DFT results

We ran rev-vdW-DF2 on the band of the Hf-O stretch of OH bonded to Hf (mixed with the bend of OH bonded to Hf; the lower in wavenumber of 2 such; one mode per cell) at the reacting site before the step Hf-O-H* + SiMe3(NMe2) → Hf-O-SiMe3* + HNMe2 (earlier: HfCl4 binds at O-H and loses Cl as HCl, then H2O replaces the grafted group's Cl with OH, releasing HCl (three times)) on hydroxylated (101) face of α-cristobalite SiO₂ with 4.9 OH nm⁻² present as single silanols (1.6 nm² cell) (remark: not checked against measurements; less sure, as it couples to atoms that were held) and found that its I_IR per cell (E ⊥ surface) is 0.4 km/mol. When the gas-phase dissociation GeH(NMe2)⁺ → GeH + NMe2⁺ (rearranged) is calculated with ωB97M-V//ωB97X-D3(BJ) (remark: not checked against measurements), the fragmentation energy at 0 K is 0.69 eV.